First-principles data

trigonal Ti3NbAl2C2 [P3m1], substitutional sulfur impurity at the carbon site (S_{C}) (next to 3 Nb and 3 Ti), 1 in 8 by DFT-PBE -> average DOS within approximately ±0.4 eV of the Fermi level 0.405 states/eV per atom
alpha-PbO2-type stannic oxide [Pbcn], substitutional gallium impurity at the tin site (Ga_{Sn}), 1 in 8 by DFT-PBE -> unit cell dimension a 4.728 Å, cell length b 5.837 Å, unit-cell parameter c 5.285 Å, average distance from the dopant site to its 6 nearest neighbors 2.035 Å, change in average atomic volume -1.465 %